Pd20Te7 (R-3): theory against experiment

### Lattice constant c
| source | value | notes |
|---|---|---|
| PBEsol | 11.17 Å | calculated |
| r2SCAN | 11.28 Å | calculated |
| experiment | 11.172 Å | rhombohedral, Pd20Sb7 type |
| experiment | 11.4 Å | keithconnite, trigonal |

### Lattice constant a
| source | value | notes |
|---|---|---|
| PBEsol | 11.81 Å | calculated |
| r2SCAN | 11.94 Å | calculated |
| experiment | 11.797 Å | rhombohedral, Pd20Sb7 type |
| experiment | 11.45 Å | keithconnite, trigonal |